Calculated properties

SiSbTe2S [P1] was studied in PBEsol+D3(BJ) (remark: doubtful: it includes the strain energy of another functional's geometry), where its enthalpy of mixing ΔH<sub>mix</sub> from the R-3 end members SiSbTe<sub>3</sub> and SiSbS<sub>3</sub> equals 15.88 meV per atom.